Computed values

Nb6V3O11 (space group No. 5)
functional: r²SCAN+U
modulus of elasticity in shear: 106 GPa
Young modulus: 265 GPa

Mn2PtO6 (space group No. 60)
functional: r²SCAN+U
modulus of elasticity in shear: 127 GPa
Young modulus: 322 GPa

RbNiO2 (space group No. 61)
functional: r²SCAN+U
modulus of elasticity in shear: 27 GPa
Young modulus: 72 GPa

SrIr2P2 (space group No. 154)
functional: r²SCAN
modulus of elasticity in shear: 59 GPa
Young modulus: 155 GPa

KHg2 (space group No. 74)
functional: GGA-PBEsol
modulus of elasticity in shear: 7 GPa
Young modulus: 20 GPa

MoRe3CN (space group No. 156)
functional: r²SCAN
modulus of elasticity in shear: 240 GPa
Young modulus: 599 GPa

trisodium niobate (space group No. 217)
functional: r²SCAN+rVV10
modulus of elasticity in shear: 55 GPa
Young modulus: 133 GPa

La8Pt3Te5 (space group No. 166)
functional: r²SCAN
modulus of elasticity in shear: 19 GPa
Young modulus: 50 GPa

AuSbTe (space group No. 19)
functional: r²SCAN+rVV10
modulus of elasticity in shear: 19 GPa
Young modulus: 47 GPa

Ca4Gd4Ti4Ta3NbO28 (space group No. 10)
functional: r²SCAN
modulus of elasticity in shear: 106 GPa
Young modulus: 265 GPa

cadmium silicon diphosphide chalcopyrite
functional: r²SCAN
modulus of elasticity in shear: 43 GPa
Young modulus: 109 GPa

SiBCP (space group P3m1)
functional: r²SCAN
modulus of elasticity in shear: 186 GPa
Young modulus: 421 GPa

alpha-copper(II) orthovanadate (space group No. 2)
functional: r²SCAN+U
modulus of elasticity in shear: 34 GPa
Young modulus: 90 GPa

K2Ge2O3 (space group No. 199)
functional: r²SCAN+rVV10
modulus of elasticity in shear: 22 GPa
Young modulus: 55 GPa

CaAs2O6 (space group C2/c)
functional: r²SCAN
modulus of elasticity in shear: 23 GPa
Young modulus: 59 GPa

nitryl fluoride (space group No. 63)
functional: r²SCAN+rVV10
modulus of elasticity in shear: 5 GPa
Young modulus: 12 GPa

AgZn3 (space group No. 115)
functional: r²SCAN
modulus of elasticity in shear: 58 GPa
Young modulus: 145 GPa

NiO2 (space group Pnma)
functional: r²SCAN+U+rVV10
modulus of elasticity in shear: 100 GPa
Young modulus: 253 GPa

ScTi2N3 (space group No. 12)
functional: r²SCAN
modulus of elasticity in shear: 192 GPa
Young modulus: 464 GPa

Hf5AlSi2 (space group No. 140)
functional: r²SCAN
modulus of elasticity in shear: 81 GPa
Young modulus: 201 GPa

Sc4Se3S (space group P-3m1)
functional: r²SCAN
modulus of elasticity in shear: 55 GPa
Young modulus: 138 GPa

AlCr(BO3)2 (space group R-3)
functional: r²SCAN+U
modulus of elasticity in shear: 140 GPa
Young modulus: 346 GPa

CoZn3 (space group No. 139)
functional: r²SCAN
modulus of elasticity in shear: 57.4 GPa
Young modulus: 150 GPa

beta-chromium(III) oxyhydroxide (space group No. 31)
functional: r²SCAN+U
modulus of elasticity in shear: 115 GPa
Young modulus: 286 GPa